Calculated properties

* CuZnF5 [P21/c]: r²SCAN density of states effective mass for electrons 8.4 m0, CB effective density of states at 300 K 6.1e+20 cm^-3, separation between the lowest conduction band and the next one of the same spin 0.00 eV, effective mass of a hole (m*<sub>h</sub>) 7.7 m0, m*<sub>DOS</sub>,h 9.9 m0, effective DOS N<sub>v</sub> (T = 300 K) 7.8e+20 cm^-3
* Ac2AsH3 [C2/m]: r²SCAN density of states effective mass for electrons 0.76 m0, CB effective density of states at 300 K 1.7e+19 cm^-3, CB1–CB2 separation 0.51 eV, effective mass of a hole (m*<sub>h</sub>) 1.0 m0, m*<sub>DOS</sub>,h 1.7 m0, effective DOS N<sub>v</sub> (T = 300 K) 5.8e+19 cm^-3
* CsCrTe<sub>2</sub>O<sub>8</sub> [P-3, No. 147]: r²SCAN density of states effective mass for electrons 0.69 m0, CB effective density of states at 300 K 1.4e+19 cm^-3, separation between the lowest conduction band and the next one of the same spin 0.44 eV, effective mass of a hole (m*<sub>h</sub>) 17 m0, m*<sub>DOS</sub>,h 12 m0, effective DOS N<sub>v</sub> (T = 300 K) 1.1e+21 cm^-3
* BaLaNiRuO<sub>6</sub> [I-4, No. 82]: r2SCAN+U density of states effective mass for electrons 10 m0, CB effective density of states at 300 K 8e+20 cm^-3, separation between the lowest conduction band and the next one of the same spin 0.04 eV, effective mass of a hole (m*<sub>h</sub>) 4.0 m0, m*<sub>DOS</sub>,h 5.3 m0, effective DOS N<sub>v</sub> (T = 300 K) 3e+20 cm^-3
* C<sub>15</sub>H<sub>15</sub>F<sub>3</sub>N<sub>2</sub>O<sub>2</sub>S [P-1, No. 2]: r2SCAN+rVV10 density of states effective mass for electrons 4.3 m0, CB effective density of states at 300 K 2.3e+20 cm^-3, CB1–CB2 separation 0.05 eV, effective mass of a hole (m*<sub>h</sub>) 16 m0, m*<sub>DOS</sub>,h 10 m0, effective DOS N<sub>v</sub> (T = 300 K) 7.9e+20 cm^-3
* C<sub>7</sub>H<sub>5</sub>NO<sub>4</sub> [P-1, No. 2]: r2SCAN+rVV10 density of states effective mass for electrons 3.4 m0, CB effective density of states at 300 K 1.6e+20 cm^-3, CB1–CB2 separation 0.03 eV, effective mass of a hole (m*<sub>h</sub>) 3.5 m0, m*<sub>DOS</sub>,h 5.2 m0, effective DOS N<sub>v</sub> (T = 300 K) 3e+20 cm^-3
* DyOF [R-3m]: r²SCAN density of states effective mass for electrons 5.1 m0, CB effective density of states at 300 K 2.9e+20 cm^-3, CB1–CB2 separation 1.63 eV, effective mass of a hole (m*<sub>h</sub>) 2.8 m0, m*<sub>DOS</sub>,h 8.4 m0, effective DOS N<sub>v</sub> (T = 300 K) 6.1e+20 cm^-3
* C8H10N4O5 [P-1]: r2SCAN+rVV10 density of states effective mass for electrons 7.3 m0, CB effective density of states at 300 K 5e+20 cm^-3, CB1–CB2 separation 0.00 eV, effective mass of a hole (m*<sub>h</sub>) 22 m0, m*<sub>DOS</sub>,h 9.4 m0, effective DOS N<sub>v</sub> (T = 300 K) 7.2e+20 cm^-3
* Cs<sub>3</sub>LaF<sub>7</sub> [Cm, No. 8]: r²SCAN density of states effective mass for electrons 21 m0, CB effective density of states at 300 K 2.4e+21 cm^-3, effective mass of a hole (m*<sub>h</sub>) 3.8 m0, m*<sub>DOS</sub>,h 5.5 m0, effective DOS N<sub>v</sub> (T = 300 K) 3.2e+20 cm^-3, E(VB) − E(VB−1) in the spin channel of the valence-band maximum 0.05 eV
* La2Pa2O7 [Fd-3m]: r²SCAN density of states effective mass for electrons 36 m0, CB effective density of states at 300 K 5.4e+21 cm^-3, CB1–CB2 separation 0.00 eV, effective mass of a hole (m*<sub>h</sub>) 2.2 m0, m*<sub>DOS</sub>,h 2.1 m0, effective DOS N<sub>v</sub> (T = 300 K) 7.7e+19 cm^-3
* Rb<sub>3</sub>PbF<sub>7</sub> [Cm, No. 8]: r²SCAN density of states effective mass for electrons 1.1 m0, CB effective density of states at 300 K 3.1e+19 cm^-3, CB1–CB2 separation 4.01 eV, effective mass of a hole (m*<sub>h</sub>) 20 m0, m*<sub>DOS</sub>,h 18 m0, effective DOS N<sub>v</sub> (T = 300 K) 1.9e+21 cm^-3
* sodium cobalt phosphate [P2<sub>1</sub>/c, No. 14]: r2SCAN+U density of states effective mass for electrons 5.8 m0, CB effective density of states at 300 K 3.5e+20 cm^-3, separation between the lowest conduction band and the next one of the same spin 0.00 eV, effective mass of a hole (m*<sub>h</sub>) 23 m0, m*<sub>DOS</sub>,h 17 m0, effective DOS N<sub>v</sub> (T = 300 K) 1.7e+21 cm^-3
* MnPtO<sub>4</sub> [P2<sub>1</sub>/c, No. 14]: r2SCAN+U density of states effective mass for electrons 1.1 m0, CB effective density of states at 300 K 3.1e+19 cm^-3, separation between the lowest conduction band and the next one of the same spin 0.09 eV, effective mass of a hole (m*<sub>h</sub>) 3.1 m0, m*<sub>DOS</sub>,h 4.7 m0, effective DOS N<sub>v</sub> (T = 300 K) 2.5e+20 cm^-3
* C<sub>7</sub>H<sub>14</sub>NNaO<sub>9</sub>P<sub>2</sub> [P-1, No. 2]: r2SCAN+rVV10 density of states effective mass for electrons 10 m0, CB effective density of states at 300 K 8.3e+20 cm^-3, CB1–CB2 separation 0.04 eV, effective mass of a hole (m*<sub>h</sub>) 11 m0, m*<sub>DOS</sub>,h 10 m0, effective DOS N<sub>v</sub> (T = 300 K) 8.2e+20 cm^-3
* C17H14Cl2O3 [P-1]: r2SCAN+rVV10 density of states effective mass for electrons 7.2 m0, CB effective density of states at 300 K 4.8e+20 cm^-3, CB1–CB2 separation 0.02 eV, m*<sub>DOS</sub>,h 15 m0, effective DOS N<sub>v</sub> (T = 300 K) 1.4e+21 cm^-3, energy separation between the two highest valence bands 0.01 eV
* YbF3 [Pnma]: r²SCAN density of states effective mass for electrons 23 m0, CB effective density of states at 300 K 2.7e+21 cm^-3, separation between the lowest conduction band and the next one of the same spin 0.00 eV, m*<sub>DOS</sub>,h 22 m0, effective DOS N<sub>v</sub> (T = 300 K) 2.6e+21 cm^-3, E(VB) − E(VB−1) in the spin channel of the valence-band maximum 0.00 eV
* BaGe2S5 [Fd-3m]: r2SCAN+rVV10 density of states effective mass for electrons 3.7 m0, CB effective density of states at 300 K 1.7e+20 cm^-3, CB1–CB2 separation 0.00 eV, effective mass of a hole (m*<sub>h</sub>) 1.1 m0, m*<sub>DOS</sub>,h 3.3 m0, effective DOS N<sub>v</sub> (T = 300 K) 1.5e+20 cm^-3
* C<sub>15</sub>H<sub>17</sub>Cl<sub>2</sub>NO [Cc, No. 9]: r2SCAN+rVV10 density of states effective mass for electrons 2.1 m0, CB effective density of states at 300 K 7.5e+19 cm^-3, CB1–CB2 separation 0.29 eV, effective mass of a hole (m*<sub>h</sub>) 24 m0, m*<sub>DOS</sub>,h 12 m0, effective DOS N<sub>v</sub> (T = 300 K) 1.1e+21 cm^-3
* EuMgNiH<sub>4</sub> [P2<sub>1</sub>3, No. 198]: r²SCAN density of states effective mass for electrons 2.6 m0, CB effective density of states at 300 K 1.1e+20 cm^-3, separation between the lowest conduction band and the next one of the same spin 0.00 eV, opposite-spin CB edge relative to the overall CB minimum 0.36 eV, effective mass of a hole (m*<sub>h</sub>) 30 m0, m*<sub>DOS</sub>,h 18 m0
* TlBeBr3 [C2/m]: r2SCAN+rVV10 density of states effective mass for electrons 0.54 m0, CB effective density of states at 300 K 9.8e+18 cm^-3, CB1–CB2 separation 0.54 eV, effective mass of a hole (m*<sub>h</sub>) 2.1 m0, m*<sub>DOS</sub>,h 4.6 m0, effective DOS N<sub>v</sub> (T = 300 K) 2.5e+20 cm^-3
* layered perovskite K<sub>2</sub>SrTa<sub>2</sub>O<sub>7</sub>: r²SCAN density of states effective mass for electrons 1.1 m0, CB effective density of states at 300 K 3.1e+19 cm^-3, CB1–CB2 separation 0.10 eV, effective mass of a hole (m*<sub>h</sub>) 3.9 m0, m*<sub>DOS</sub>,h 6.7 m0, effective DOS N<sub>v</sub> (T = 300 K) 4.3e+20 cm^-3
* GaPTeSe<sub>3</sub> [P1, No. 1]: r2SCAN+rVV10 density of states effective mass for electrons 0.61 m0, CB effective density of states at 300 K 1.2e+19 cm^-3, CB1–CB2 separation 1.06 eV, effective mass of a hole (m*<sub>h</sub>) 0.67 m0, m*<sub>DOS</sub>,h 0.74 m0, effective DOS N<sub>v</sub> (T = 300 K) 1.6e+19 cm^-3
* GeSi<sub>2</sub>O<sub>6</sub> [C2/c, No. 15]: r²SCAN density of states effective mass for electrons 0.56 m0, CB effective density of states at 300 K 1e+19 cm^-3, CB1–CB2 separation 1.95 eV, effective mass of a hole (m*<sub>h</sub>) 3.4 m0, m*<sub>DOS</sub>,h 3.2 m0, effective DOS N<sub>v</sub> (T = 300 K) 1.4e+20 cm^-3
* KCaTiBr<sub>6</sub> [C2/c, No. 15]: r2SCAN+U+rVV10 density of states effective mass for electrons 7.9 m0, CB effective density of states at 300 K 5.6e+20 cm^-3, separation between the lowest conduction band and the next one of the same spin 0.00 eV, opposite-spin CB edge relative to the overall CB minimum 0.67 eV, effective mass of a hole (m*<sub>h</sub>) 9.4 m0, m*<sub>DOS</sub>,h 4.3 m0
* C12H10Cl2N2S2 [Cc]: r2SCAN+rVV10 density of states effective mass for electrons 11 m0, CB effective density of states at 300 K 9.4e+20 cm^-3, CB1–CB2 separation 0.00 eV, effective mass of a hole (m*<sub>h</sub>) 6.6 m0, m*<sub>DOS</sub>,h 7.1 m0, effective DOS N<sub>v</sub> (T = 300 K) 4.8e+20 cm^-3
* NbVO<sub>4</sub> [C2/c, No. 15]: r2SCAN+U density of states effective mass for electrons 5.8 m0, CB effective density of states at 300 K 3.5e+20 cm^-3, separation between the lowest conduction band and the next one of the same spin 0.01 eV, effective mass of a hole (m*<sub>h</sub>) 6.1 m0, m*<sub>DOS</sub>,h 8.7 m0, effective DOS N<sub>v</sub> (T = 300 K) 6.5e+20 cm^-3
* Fr<sub>2</sub>TlAlCl<sub>6</sub> [Fm-3m, No. 225]: r2SCAN+rVV10 density of states effective mass for electrons 1.2 m0, CB effective density of states at 300 K 3.1e+19 cm^-3, CB1–CB2 separation 1.49 eV, effective mass of a hole (m*<sub>h</sub>) 1.3 m0, m*<sub>DOS</sub>,h 6.2 m0, effective DOS N<sub>v</sub> (T = 300 K) 3.9e+20 cm^-3
* BaSrSnO4 [Cmcm]: r²SCAN density of states effective mass for electrons 0.38 m0, CB effective density of states at 300 K 5.9e+18 cm^-3, CB1–CB2 separation 1.53 eV, effective mass of a hole (m*<sub>h</sub>) 2.2 m0, m*<sub>DOS</sub>,h 5.0 m0, effective DOS N<sub>v</sub> (T = 300 K) 2.8e+20 cm^-3
* Y<sub>2</sub>Mo<sub>4</sub>O<sub>15</sub> [P2<sub>1</sub>/c, No. 14]: r²SCAN density of states effective mass for electrons 3.4 m0, CB effective density of states at 300 K 1.6e+20 cm^-3, CB1–CB2 separation 0.03 eV, effective mass of a hole (m*<sub>h</sub>) 12 m0, m*<sub>DOS</sub>,h 12 m0, effective DOS N<sub>v</sub> (T = 300 K) 1.1e+21 cm^-3
* NaLaNb4O12 [I4/mmm]: r²SCAN density of states effective mass for electrons 1.2 m0, CB effective density of states at 300 K 3.3e+19 cm^-3, CB1–CB2 separation 0.03 eV, effective mass of a hole (m*<sub>h</sub>) 3.3 m0, m*<sub>DOS</sub>,h 6.3 m0, effective DOS N<sub>v</sub> (T = 300 K) 3.9e+20 cm^-3
* C<sub>12</sub>H<sub>16</sub>Cl<sub>4</sub>N<sub>2</sub>O<sub>6</sub>Pt [P-1, No. 2]: r2SCAN+rVV10 density of states effective mass for electrons 2.7 m0, CB effective density of states at 300 K 1.1e+20 cm^-3, CB1–CB2 separation 0.33 eV, m*<sub>DOS</sub>,h 23 m0, effective DOS N<sub>v</sub> (T = 300 K) 2.7e+21 cm^-3, energy separation between the two highest valence bands 0.04 eV
* LiInAs<sub>2</sub>O<sub>7</sub> [C2, No. 5]: r²SCAN density of states effective mass for electrons 0.38 m0, CB effective density of states at 300 K 5.9e+18 cm^-3, CB1–CB2 separation 4.06 eV, effective mass of a hole (m*<sub>h</sub>) 4.2 m0, m*<sub>DOS</sub>,h 5.2 m0, effective DOS N<sub>v</sub> (T = 300 K) 3e+20 cm^-3